DFT results

formula	symmetry	system	functional	result	expt.
MnFePtNi	P4mm	-	PET-OMat-S (machine-learned potential)	C44 97.45 GPa; Poisson's ratio ν_H in the Hill approximation 0.316; longitudinal sound speed in the polycrystalline material 4.914 km s⁻¹; transverse sound velocity v_t of the polycrystalline aggregate 2.547 km s⁻¹; elastic Debye temperature θ_D 359.7 K	-
Na3H6PO7	R3	-	MACE-MPA-0 (machine-learned potential)	C44 20.63 GPa; Poisson's ratio ν_H in the Hill approximation 0.309; longitudinal sound speed in the polycrystalline material 5.539 km s⁻¹; transverse sound velocity v_t of the polycrystalline aggregate 2.912 km s⁻¹; elastic Debye temperature θ_D 456.4 K	-
fcc Ru	-	-	DFT (PBE)	C44 250.3 GPa; Poisson's ratio ν_H in the Hill approximation 0.245; longitudinal sound speed in the polycrystalline material 6.807 km s⁻¹; transverse sound velocity v_t of the polycrystalline aggregate 3.958 km s⁻¹; elastic Debye temperature θ_D 544.9 K	Ru (P63/mmc): longitudinal speed of sound 6530 m/s; Ru (hcp, P63/mmc): Poisson's ratio 0.25, transverse speed of sound 3740 m/s; Ru (hexagonal, P63/mmc): Debye temperature 600 K
NaYF4	R-3m	on the lattice of NaInF4	PET-MAD-S 1.6 (machine-learned potential)	C44 35.01 GPa; Poisson's ratio ν_H in the Hill approximation 0.292; longitudinal sound speed in the polycrystalline material 5.448 km s⁻¹; transverse sound velocity v_t of the polycrystalline aggregate 2.951 km s⁻¹; elastic Debye temperature θ_D 420.4 K	-
Co2Ni2Cu	R3m	-	EAM (force field)	C44 61.61 GPa; Poisson's ratio ν_H in the Hill approximation 0.309; longitudinal sound speed in the polycrystalline material 5.412 km s⁻¹; transverse sound velocity v_t of the polycrystalline aggregate 2.843 km s⁻¹; elastic Debye temperature θ_D 423.5 K	-
ordered Ta0.5Nb0.5C	P-6m2	-	PET-OMat-S (machine-learned potential)	C44 55.95 GPa	-
Ge3C	P-4m2	-	DFT (PBE)	C44 78.82 GPa; Poisson's ratio ν_H in the Hill approximation 0.224; H_V (empirical estimate) 9.172 GPa; longitudinal sound speed in the polycrystalline material 5.600 km s⁻¹; transverse sound velocity v_t of the polycrystalline aggregate 3.338 km s⁻¹; elastic Debye temperature θ_D 423.7 K	-
B2 NiGa	Pm-3m	-	DFT (PBE)	C44 76.54 GPa; Poisson's ratio ν_H in the Hill approximation 0.380	-
Sc6GaN7	R-3m	-	PET-OMAD-S+D3(BJ) (machine-learned potential)	C44 127.2 GPa; Poisson's ratio ν_H in the Hill approximation 0.224; longitudinal sound speed in the polycrystalline material 9.154 km s⁻¹; transverse sound velocity v_t of the polycrystalline aggregate 5.458 km s⁻¹; elastic Debye temperature θ_D 818.8 K	-
NaLaIrO4	I4mm	-	SevenNet-l3i5 (machine-learned potential)	C44 27.21 GPa	-
TiHfCN	P4/mmm	-	PET-MAD-S 1.6 (machine-learned potential)	C44 144.6 GPa	-
RuMoN2	P-3m1	-	MACE-MPA-0 (machine-learned potential)	C44 103.1 GPa	-